First-principles data

CaAu4In2Al in R-3m | r²SCAN | magnitude of C$_{Q}$(In): 169 MHz | highest ν$_{NQR}$(In): 28.2 MHz | V$_{zz}$(Al): 1.33 ×10²¹ V/m² | electric field gradient asymmetry η at the aluminum nucleus: 0.00 | magnitude of C$_{Q}$(Al): 4.73 MHz | highest ν$_{NQR}$(Al): 1.42 MHz
RhAlCa$_{2}$O$_{6}$ in C2/m | r²SCAN | magnitude of C$_{Q}$(Al): 0.741 MHz | highest ν$_{NQR}$(Al): 0.200 MHz | V$_{zz}$(Rh): -0.72 ×10²¹ V/m² | electric field gradient asymmetry η at the rhodium nucleus: 0.61